First-principles data

compound; system; theory; remark; anharmonic wavenumber (Morse estimate) [cm-1]
hydroxylated α-cristobalite SiO₂(101) (single silanols, 4.9 OH/nm²); "band of the O-H stretch of weakly hydrogen-bonded OH bonded to Si (the lower in wavenumber of 2 such; one mode per cell) at the reacting site after the step O-MoOCl3* + H → O-MoOCl2* + HCl (earlier: MoOCl4 binds at O-H and loses Cl as HCl), 1.6 nm² cell"; r2SCAN+rVV10; "such values missed their lab check in r2SCAN+rVV10; the product may have lower forms; rough for a hydrogen-bonded group"; 3498